Crystal & System & Functional & Remark & Energy change on adsorption of the intact molecule (negative if bound) [eV] \\
\hline
amorphous Al2O3 with 7.2 OH per nm² & isopropanol adsorbed, 1.11 nm² cell & HSE06-D3(BJ)//r2SCAN+rVV10 & not checked against measurements; one patch of a glass that a learned potential made; the slab has a lower form & -1.19 \\